Computed values

DFT-HSE06 run on tetragonal AsYZr (space group P4/nmm, No. 129) finished: B_0 = 99 GPa
DFT-PBEsol run on trigonal Au2CaPb2Sc (space group P-3m1, No. 164) (remark: doubtful: it relaxed to a cell whose proportions differ from the given one's by over 8%) finished: B_0 = 59 GPa
DFT-PBEsol run on MgZn5SSe5 (space group Pm) finished: B_0 = 64 GPa
DFT-PBEsol run on monoclinic Mn3Ni6Pd2Pt (space group C2/m, No. 12) finished: B_0 = 200 GPa
DFT-PBEsol run on LaSc3N4 (space group P4/mmm) finished: B_0 = 159 GPa
PET-OMat-S (machine-learned potential) run on cubic CdRhRuSn (space group F-43m, No. 216) finished: B_0 = 156 GPa
PET-OMAD-S+D3(BJ) (machine-learned potential) run on orthorhombic InN6Sc4Y (space group Pmmm, No. 47) finished: B_0 = 200 GPa
DFT-r2SCAN run on tetragonal Al5AsSb4 (space group I-4m2, No. 119) finished: B_0 = 59 GPa
rVV10 run on TiAs2O6ClF (space group P3) (remark: doubtful: it relaxed to a cell whose proportions differ from the given one's by over 8%) finished: B_0 = 20 GPa
PET-OMat-S (machine-learned potential) run on Ca6ZrSe8 (space group Fm-3m) finished: B_0 = 41 GPa
DFT-HSE06 run on rhombohedral Al4Co2Mn (space group R-3m, No. 166) (remark: not the ground state) finished: B_0 = 137 GPa
MACE-MPA-0 (machine-learned potential) run on tetragonal Cu2Ge2Zr (space group I4/mmm, No. 139) finished: B_0 = 133 GPa
DFT-PBEsol run on hexagonal KScTe2 (space group P6_3/mmc, No. 194) finished: B_0 = 33 GPa
PET-OMAD-S (machine-learned potential) run on B2 CaPd finished: B_0 = 60 GPa
MACE-MPA-0 (machine-learned potential) run on rhombohedral Cd2SSe3Sn2 (space group R3m, No. 160) finished: B_0 = 53 GPa
DFT-PBEsol run on tetragonal MoPt2W (space group I4/mmm, No. 139) finished: B_0 = 314 GPa